Simulation summary

formula & space group & system & functional & remark & result \\
\hline
In₂S₂Se & - & neutral S vacancy defect (v_S) in a sheet, 35-atom cell & LDA & doubtful & work function 5.41 eV \\
zinc blende MgS & - & - & PET-OMat-S (machine-learned potential) & - & longitudinal speed of sound in a polycrystal 6.338 km/s; transverse speed of sound in a polycrystal 3.107 km/s; elastic Debye temperature 364.8 K \\
rhombohedral CoSe & #160 & P on the Se site (P_Se), 1 in 15 & SOGGA & - & density of states within about 0.4 eV of the Fermi level 0.871 states/eV per atom \\
Nb2GaC MAX phase & P63/mmc & Fe substituting for Ga, 12.5% Fe & WC & - & density of states within about 0.4 eV of the Fermi level 0.420 states/eV per atom; spin polarisation near the Fermi level -2.47 %; largest spin moment on one atom 2.769 μB \\
tetragonal TiRuPtAl & #99 & - & r²SCAN & - & volume 14.4 Å³/atom \\
trigonal BaCoO₂ & #152 & neutral Co vacancy defect (v_Co), 36-atom cell & r²SCAN & - & mean outward shift of the defect site's first shell of neighbours 0.286 Å; largest shift of a host atom 0.470 Å \\
tetragonal TaMoN & #129 & As on the N site (As_N), 6.25% As & r²SCAN & - & lattice constant a 3.108 Å; lattice constant c 7.866 Å; mean distance from the doped site to its 6 nearest neighbours 2.423 Å; change in volume per atom 2.666 % \\
monoclinic Mn₄Co₄SiGe₃ & #6 & - & PBEsol & - & spin polarisation near the Fermi level -28.04 %; largest spin moment on one atom 2.979 μB; energy of mixing from MnCoSi and MnCoGe in the Pnma structure 2.046 meV/atom \\